gaseous MnEt(CO)5, name: pentacarbonyl(ethyl)manganese by ωB97X-D3(BJ) -> distance from the Mn centre to the nearest ligand C atom 1.833 Å, center-to-ligand d_max(Mn–C) 2.171 Å, narrowest C–Mn–C angle 82 deg, widest C–Mn–C angle 176 deg
the gas-phase reaction MoO2Br2 + Si(NH2)3 → MoOBr2 + Si(O)(NH2)3, second reactant: a molecular model of a K centre, which is a threefold Si with an unpaired electron; surface modeled: silicon nitride by r2SCAN-D4 on a saddle from the learned potential OrbMol-v2 (remark: not checked against measurements; DFT didn't confirm this saddle) -> transition-state electronic energy relative to the separated reactants (doublet path, step 2 of 2) 111.0 kJ/mol
cubic CaF2, oxygen–oxygen defect pair (O_F–O_F), ground-state structure at each charge state q by HSE (remark: not checked against measurements) -> P_min (q = 0), lowest principal value of the elastic dipole tensor P_ij (P > 0 for expansion) -4.4 eV, median of the three elastic dipole tensor eigenvalues for the defect with charge 0 (positive when the crystal tends to expand) 2.9 eV, largest principal value of the elastic dipole tensor in charge state 0 (positive for lattice expansion) 7.3 eV
bare Co(0001), ordered monolayer of the carboxylic acid C12H24O3 (R-COOH → RCOO* + ½ H2, R = 11-hydroxyundecyl) by optB88-vdW on rev-vdW-DF2 geometries (remark: this kind of calculation missed its lab check) -> surface density that minimises the energy per adsorbed molecule (3.81, 4.76 and 5.44 compared) 5.44 molecules/nm²